DFT results

Q: What does hybrid DFT (HSE06) give for the (100) surface of TiPdNiAu [I-4m2] (11.5 Å film) (remark: doubtful: it includes the strain energy of another functional's geometry)?
A: The surface energy σ is 2.02 J/m².

Q: What does WC give for a (100)-oriented surface of Nb3Al2 [P4/mbm, #127] (17.4 Å thin film)?
A: The density of states N(E) averaged over approximately EF ± 0.2 eV is 0.642 states/eV per atom.

Task: estimate the DFT (LDA) result for TiNbSe4 [C2/m, #12].
Answer: density of states N(E) averaged over approximately EF ± 0.4 eV 0.479 states/eV per atom

Task: estimate the DFT (r2SCAN) result for substitutional Ge in hcp aluminum (doped with 1.39% germanium) (remark: doubtful).
Answer: density of states N(E) averaged over approximately EF ± 0.4 eV 0.458 states/eV per atom